Calculations on Mo2Cs3Br9 in P6_3/mmc with r²SCAN with spin–orbit coupling yield a magnetic anisotropy energy of 0.015 meV per magnetic atom.
Calculations on CrLiCs2I6 in P-3m1 with r²SCAN with spin–orbit coupling yield a magnetic anisotropy energy of 0.17 meV per magnetic atom.
Calculations on Al2Mn in Pnma with r²SCAN with spin–orbit coupling yield a magnetic anisotropy energy of 0.025 meV per magnetic atom.
Calculations on Al4V2Ca in I4/mmm with r²SCAN with spin–orbit coupling yield a magnetic anisotropy energy of -0.048 meV per magnetic atom.
Calculations on Ti4Fe3Cu in P4/mmm with r²SCAN with spin–orbit coupling yield a magnetic anisotropy energy of -0.053 meV per magnetic atom and a spin magnetisation of 0.06 T.
With r²SCAN with spin–orbit coupling, we obtain for Sn4VMg in I4/mcm a magnetic anisotropy energy of 1.7 meV per magnetic atom.
With r²SCAN with spin–orbit coupling, we obtain for RuBiO4 in C2/c a magnetic anisotropy energy of 0.40 meV per magnetic atom.
With r²SCAN with spin–orbit coupling, we obtain for Cs4Mn2PdF12 in I41/amd a magnetic anisotropy energy of -0.19 meV per magnetic atom.
Calculations on CrPS4 in C2/m with r²SCAN with spin–orbit coupling yield a magnetic anisotropy energy of 0.017 meV per magnetic atom.
Calculations on MnCr3As4 in P2/m with r²SCAN with spin–orbit coupling yield a magnetic anisotropy energy of 0.049 meV per magnetic atom.
With r²SCAN with spin–orbit coupling, we obtain for IrNi8Sc3 in R3m a magnetic anisotropy energy of 0.20 meV per magnetic atom.
Calculations on IrRu5V2 in Amm2 with r²SCAN with spin–orbit coupling yield a magnetic anisotropy energy of 0.17 meV per magnetic atom.
With r²SCAN with spin–orbit coupling, we obtain for RuInRa2O6 in Fm-3m a magnetic anisotropy energy of 0.29 meV per magnetic atom.
With r²SCAN with spin–orbit coupling, we obtain for InMn2C in P6_3/mmc a magnetic anisotropy energy of 0.19 meV per magnetic atom.
Calculations on Ga3V8 in C2/m with r²SCAN with spin–orbit coupling yield a magnetic anisotropy energy of 0.012 meV per magnetic atom.
Calculations on VCrCsCl6 in P312 with r²SCAN with spin–orbit coupling yield a magnetic anisotropy energy of -0.018 meV per magnetic atom.
Calculations on Sr2MnB2O6 in R-3m with r²SCAN with spin–orbit coupling yield a magnetic anisotropy energy of 0.018 meV per magnetic atom.
With r²SCAN with spin–orbit coupling, we obtain for PdFeLaSi2 in I-4m2 a magnetic anisotropy energy of 0.24 meV per magnetic atom.
With r²SCAN with spin–orbit coupling, we obtain for VCoRhGe in I-4m2 a magnetic anisotropy energy of 0.084 meV per magnetic atom and a magnetic anisotropy field of 2.9 T.
With r²SCAN with spin–orbit coupling, we obtain for CuNi7Fe4 in P-1 a magnetic anisotropy energy of 0.016 meV per magnetic atom.
Calculations on MnCuAu4 in P4/mmm with r²SCAN with spin–orbit coupling yield a magnetic anisotropy energy of -1.0 meV per magnetic atom.
Calculations on K2GeVF6 in P-1 with r²SCAN with spin–orbit coupling yield a magnetic anisotropy energy of 0.0008 meV per magnetic atom.
Calculations on Ti3RuTe6 in R-3 with r²SCAN with spin–orbit coupling yield a magnetic anisotropy energy of -0.24 meV per magnetic atom.
Calculations on MnCsP in P4/nmm with r²SCAN with spin–orbit coupling yield a magnetic anisotropy energy of 0.17 meV per magnetic atom.
With r²SCAN with spin–orbit coupling, we obtain for SnCrSe3 in R-3 a magnetic anisotropy energy of -0.097 meV per magnetic atom.
Calculations on IrSrO4 in Cmc2_1 with r²SCAN with spin–orbit coupling yield a magnetic anisotropy energy of 9.8 meV per magnetic atom.
Calculations on Cu2Pt3Fe2 in Cmmm with r²SCAN with spin–orbit coupling yield a magnetic anisotropy energy of 1.7 meV per magnetic atom.
Calculations on NiRhPt2 in P4/mmm with r²SCAN with spin–orbit coupling yield a magnetic anisotropy energy of 1.0 meV per magnetic atom.
Calculations on Zn6FeMn in P4/mmm with r²SCAN with spin–orbit coupling yield a magnetic anisotropy energy of -0.18 meV per magnetic atom.
Calculations on TcCuCl6 in C2/m with r²SCAN with spin–orbit coupling yield a magnetic anisotropy energy of 0.25 meV per magnetic atom.
With r²SCAN with spin–orbit coupling, we obtain for VTl3K3Br8 in R-3m a magnetic anisotropy energy of -0.024 meV per magnetic atom.
With r²SCAN with spin–orbit coupling, we obtain for MnGeSe3 in P21/m a magnetic anisotropy energy of 0.36 meV per magnetic atom and a magnetic anisotropy field of 3.7 T.